First-principles data

LiGaSeS (I212121), +1.5% biaxial strain in the (001) plane by HSE (remark: without LO-TO splitting) → highest-frequency Γ mode without LO–TO splitting 344 cm^-1